We ran r2SCAN+rVV10 on Sc/W co-substituted Pca2₁ ZrO2 (Sc on 6.25% of cation sites, W on 3.12% of cation sites) (stress-free, one quasi-random Zr29Sc2WO64 cell, uniform polarization reversal with oxygen crossing the cation planes, through Pbcm) (remark: this method missed its lab check; real films switch at far lower fields) and found that its intrinsic coercive field from the path's steepest slope (forward) is 13.9 MV/cm and its intrinsic coercive field from the path's steepest slope (backward) is 14.0 MV/cm.
We ran PBEsol on Ba/W co-substituted Pca2₁ ZrO2 (Ba on 3.12% of cation sites, W on 3.12% of cation sites) (stress-free, one quasi-random Zr30BaWO64 cell, uniform polarization reversal through the tetragonal structure) (remark: the same calculation in r2SCAN+rVV10 missed its lab check; real films switch at far lower fields) and found that its intrinsic coercive field from the path's steepest slope (forward) is 7.4 MV/cm and its intrinsic coercive field from the path's steepest slope (backward) is 7.9 MV/cm.